Computed values

Compound  Theory  Work of separation [J/m²]  Work of adhesion (at most twice the metal's surface energy) [J/m²]  Contact angle [degrees]  Spacing [Å]
Pb(111)/Hf-terminated HfB2(0001) interface  r2SCAN+rVV10  2.61  0.93  0  2.58